Computed values

According to MVS, a neutral Li vacancy (next to 4 Li and 4 Mg) in Li2MgSi (F-43m) (64-atom cell) has a computed widest gap in the density of states around EF of 0.605 eV and a computed electronic gap between occupied and empty levels of 0.000 eV.

At the HISS level, CuAlSSe (I212121, orthorhombic) shows a computed widest gap in the density of states around EF of 3.263 eV and a computed electronic gap between occupied and empty levels of 3.263 eV.

At the GW (G0W0 from r2SCAN) level, In2Ga2SeTe3 (P3m1) (remark: doubtful) shows a computed widest gap in the density of states around EF of 0.228 eV and a computed electronic gap between occupied and empty levels of 0.228 eV.

At the r2SCAN level, a neutral O vacancy (6-fold site) in La4N2O3 (C2/m) (45-atom cell) shows a computed widest gap in the density of states around EF of 1.700 eV and a computed electronic gap between occupied and empty levels of 0.201 eV.